DFT results

Formula  Symmetry  Case  Functional  Remark  Result
SnGeSe4  C2/m, no. 12  -  r2SCAN+D3(BJ)  -  volume per atom 25 Å^3/atom
SnGe4Si  Imm2  -  GFN1-xTB (tight binding)  -  volume per atom 25 Å^3/atom
Tl4InBr3I2  C2/m, no. 12  -  r2SCAN+SOC  -  volume per atom 39 Å^3/atom
thallium hafnium bromide (Tl2HfBr6)  C2/m, no. 12  -  r²SCAN  without LO-TO splitting  highest-frequency Γ mode without LO–TO splitting 204 1/cm
Rb2SnBrCl3I2  Fmm2, no. 42  -  r²SCAN  -  CBM effective mass 0.40 m0
Mg4PdAl  I422  -  revTPSS  doubtful: it includes the strain energy of another functional's geometry  formation energy per atom -0.3 eV per atom
Cu4Ge2SeSTe4  Cm, no. 8  -  GGA-PBEsol  -  bulk elastic modulus 63 GPa
LaAlCO  P63mc, no. 186  -  HSE  -  calculated electronic band gap 2.0 eV
In6N5P  P31m  -  r2SCAN0  -  calculated electronic band gap 1.4 eV
InAl4PAs4  R3m, no. 160  +0.75% strain applied along the [0001] axis  HSE  -  calculated direct gap E_g,dir 1.833 eV
CdBeZn2O4  I-42m  -  r²SCAN  -  directional harmonic mean hole mass ⟨1/m_h*⟩⁻¹ 0.723 m0
Y3Sc2GaN6  Cmmm, no. 65  -  HSE  -  volume per atom 13 Å^3/atom